Simulation summary

rhombohedral calcium cadmium tin oxide (CaCdSn$_2$O$_6$) (R3, #146) / mBJ / hole conductivity effective mass (directional harmonic mean): 2.568 m_e
Tl2InGaSe4 (I-42m) / r²SCAN / hole conductivity effective mass (directional harmonic mean): 0.630 m_e